First-principles data

When randomly located iridium vacancy defects (V_Ir) in IrSi in #62 (c = 6.0/100 per lattice site, or 12% relative to Ir sites only) is calculated with DFT (PBEsol) (remark: part may come from the host's own distortion), the rms displacement u_rms of atoms from their lattice sites is 0.16 Å and the largest principal strain against the perfect crystal at equal volume (in any cell, uncertain by up to 2 points) is 2.1 %. We ran DFT (PBEsol) on randomly located aluminum vacancy defects (V_Al) in Al₃Li in #221 (c = 5.8/100 per lattice site, or 8% relative to Al sites only) and found that its rms displacement u_rms of atoms from their lattice sites is 0.07 Å and its largest principal strain against the perfect crystal at equal volume (in any cell, uncertain by up to 2 points) is 0.4 %. We ran DFT (PBEsol) on antisite disorder in Al3Ti in I4/mmm (D022 structure, long-range order parameter 0.75, where 1 is ordered and 0 random) and found that its rms displacement u_rms of atoms from their lattice sites is 0.06 Å and its largest principal strain against the perfect crystal at equal volume (in any cell, uncertain by up to 2 points) is 2.8 %. We ran DFT (PBEsol) on randomly placed Ru vacancies in RuSi in Pm-3m (6.1 per 100 lattice sites, or 12% of the Ru sites) and found that its rms displacement u_rms of atoms from their lattice sites is 0.09 Å and its largest principal strain against the perfect crystal at equal volume (in any cell, uncertain by up to 2 points) is 0.3 %.